First-principles data

Trichloro(cyclopentadienyl)hafnium adsorbed on a full inhibitor layer of (dimethylamino)trimethylsilane (bound by SiMe3(NMe2) → SiC5H14N* + ½ H2; 1.9 per nm²) on bare (0001) face of ruthenium (1.57 nm² surface unit cell) was studied in rev-vdW-DF2//r2SCAN+rVV10 (remark: not checked against measurements; it binds more strongly between the inhibitors), where its E$_{ads}$ of the molecule (negative = bound) equals -0.45 eV.
Within optB88-vdW//r2SCAN+rVV10, HfCl4 adsorbed on a full inhibitor layer of 1,2,4-triazole (bound by triazole + OH* → C2H2N3* + H2O; 3.4 per nm²), less one molecule per cell, on a-SiO$_2$ (4.1 OH/nm²) (1.45 nm² surface unit cell) (remark: not checked against measurements; one patch of a glass that a learned potential made; the slab has a lower form) is found to have an E$_{ads}$ of the molecule (negative = bound) of -1.65 eV.
H2 adsorbed on amorphous Al2O3 with 7.2 OH per nm², carrying the product of MoF6 → MoF5* + F* (with one of the surface's O pulled off it and onto the Mo in the product's settled form, so that the unit has no bond to the surface) (1.11 nm² cell) was studied in optB88-vdW//r2SCAN+rVV10 (remark: not checked against measurements; one patch of a glass that a learned potential made; the precursor's own reaction is doubtful; the slab has a lower form), where its E$_{ads}$ of the molecule (negative = bound) equals -0.12 eV.
Within HSE06-D3(BJ)//r2SCAN+rVV10, bis(cyclopentadienyl)dimethylhafnium adsorbed on a full inhibitor layer of aniline (bound by aniline + OH* → C6H6N* + H2O; 4.2 per nm²), less one molecule per cell, on a-HfO$_2$ (6.7 OH/nm²) (1.19 nm² surface unit cell) (remark: not checked against measurements; one patch of a glass that a learned potential made) is found to have an E$_{ads}$ of the molecule (negative = bound) of -0.85 eV.
Within optB88-vdW//r2SCAN+rVV10, MoOF4 adsorbed on a full inhibitor layer of aniline (bound by aniline → C6H6N* + ½ H2; 2.0 per nm²) on bare W(110) (1.48 nm² cell) (remark: not checked against measurements) is found to have an E$_{ads}$ of the molecule (negative = bound) of -3.98 eV.
HfCl4 adsorbed on a full inhibitor layer of butanal (bound by butanal → C4H7O* + H*; 3.8 per nm²) on bare C54-TiSi2(001) (1.57 nm² cell) was studied in rev-vdW-DF2//r2SCAN+rVV10 (remark: not checked against measurements; the inhibitors move aside, over an unknown barrier; the slab has a lower form), where its E$_{ads}$ of the molecule (negative = bound) equals -1.44 eV.
Within r2SCAN+rVV10, benzotriazole adsorbed on amorphous Si3N4 with 4.3 NH2 and 4.3 NH per nm² (1.16 nm² cell) (remark: not checked against measurements; one patch of a glass that a learned potential made; the slab has a lower form) is found to have an E$_{ads}$ of the molecule (negative = bound) of -1.09 eV.
Within rev-vdW-DF2//r2SCAN+rVV10, 2,2,6,6-tetramethyl-3,5-heptanedione (enol) adsorbed on bare (111) face of copper (1.48 nm² surface unit cell) (remark: this method missed its lab check on desorption) is found to have an E$_{ads}$ of the molecule (negative = bound) of -0.69 eV.
(benzene)(1,3-cyclohexadiene)ruthenium adsorbed on amorphous MoO$_3$ with an OH density of 4.1 nm⁻², as a model of native Mo oxide (1.46 nm² surface unit cell) was studied in optB88-vdW//r2SCAN+rVV10 (remark: not checked against measurements; one patch of a glass that a learned potential made), where its E$_{ads}$ of the molecule (negative = bound) equals -1.92 eV.
Diethylzinc adsorbed on a full inhibitor layer of (dimethylamino)trimethylsilane (bound by SiMe3(NMe2) → SiC5H14N* + ½ H2; 2.0 per nm²), less one molecule per cell, on bare Mo(110) (1.54 nm² cell) was studied in optB88-vdW//r2SCAN+rVV10 (remark: not checked against measurements), where its E$_{ads}$ of the molecule (negative = bound) equals -1.80 eV.
MoO2Cl2 adsorbed on a full inhibitor layer of trimethoxy(propyl)silane (bound by Si(nPr)(OMe)3 + H* → SiC5H13O2* + CH4O; 2.3 per nm²), less one molecule per cell, on hydroxylated m-ZrO$_2$($\bar{1}$11) with 4.5 bridging OH/nm² (1.33 nm² surface unit cell) was studied in rev-vdW-DF2//r2SCAN+rVV10 (remark: not checked against measurements), where its E$_{ads}$ of the molecule (negative = bound) equals -2.08 eV.
Within r2SCAN+rVV10, HfCl4 adsorbed on a full inhibitor layer of 3-hexyne (bound by hexyne → C6H9* + ½ H2; 2.8 per nm²) on bare TiN(100) (1.78 nm² cell) (remark: not checked against measurements; its electronic state is in doubt) is found to have an E$_{ads}$ of the molecule (negative = bound) of -0.45 eV.